Compound  Space group  System  Functional  Remark  Result
a-InGaO (In:Ga = 3:1)  -  O atom (neighbours Ga at 1.82 Å (which has 4 O), In at 2.13 Å (6 O), In at 2.28 Å (6 O)), pristine, quenched model 3, 1 eV broadening, energies calibrated against the measured ZnO peak  r²SCAN with a full core hole  not checked against measurements; a learned potential made the glass  O K-edge absorption cross section at the 1st of 3 peaks 0.96 Mb; σ_peak (O K-edge, 2nd of 3 peaks) 0.91 Mb; O K-edge XANES peak cross-section (peak 3 of 3) 0.32 Mb
IGZO  P2/m  Zn vacancy (V_Zn), Ga and Zn ordered in rows, charge +1, spin 1/2, about C1 symmetry, nucleus: O with 2 Ga at 1.82 to 1.99 Å and 1 Zn at 1.92 Å, 2.93 Å from the atom with the most spin  r²SCAN on HSE06 geometries  the state is in doubt  nuclear quadrupole coupling constant of ¹⁷O 3.39 MHz; spin density integrated over the atom's Voronoi cell 0.027 electrons
gas-phase reaction between SiHCl3 and SiH2 yielding the insertion product SiH2ClSiHCl2  -  -  CCSD(T)//ωB97X-D3(BJ)  -  enthalpy of reaction at 298 K -211.6 kJ/mol
a regular Ga atom (as a self-trapping site) near the interface of amorphous SiO2 on amorphous InGaZnO4 (model 2)  -  6.1 Å into the amorphous InGaZnO4 from interface 2, at a site bonded to 4 O, Fermi level at the VBM of amorphous InGaZnO4  HISS  one site in one model; not checked against measurements  E_f(0) vs. as-built neutral site 0.00 eV
gaseous HfH⁺  -  singlet, cation of: hafnium monohydride  r²SCAN-D4//ωB97X-D3(BJ)  -  ΔE_elec(triplet − singlet) 0.05 eV
AlF2* on Al-terminated RuAl(100)  -  -  r²SCAN+rVV10//rev-vdW-DF2  the same calculation in rev-vdW-DF2 missed its lab check  formation energy (reference species: Al(s), HF(g), H2(g)) -3.72 eV
a-InGaZnO (In:Ga:Zn = 3:1:2)  -  O atom (bonded to 2 In and 1 Ga; 3.12 Å from the defect) at an O vacancy holding one H (charge -1; as H on metal; the missing O was bonded to 3 In; nearest metals In at 1.5 Å, In at 2.2 Å, Ga at 2.5 Å, In at 2.7 Å and In at 3.5 Å)  LAK on r²SCAN geometries  such values missed their lab check; a learned potential made the glass; it may ionize in a larger cell; metals trap two of the electrons, and in HSE06 such forms are almost never as stable as charge +1; includes a lasting rearrangement of the glass  ¹⁷O C_Q 5.46 MHz
dehydrated amorphous SiO2 surface exposing strained silicon atoms and bearing 1.4 free OH groups per square nanometer  -  surface Si atom (bonded to 4 O, and to O of the adsorbate; 1.5 Å below the adsorbate-free surface's top heavy atom) beside intact adsorbed CF3COOH, adsorbed at a surface density of 0.69 × 10¹⁴ per cm²  r²SCAN on r²SCAN+rVV10 geometries  one small patch, and a learned potential made the glass; the surface is metastable, as it has a lower form; at best metastable, as a reacted form is lower  Q_Bader of Si (ground state) 3.23 e; Bader charge on core-ionised Si, counting the hole's positive charge 3.35 e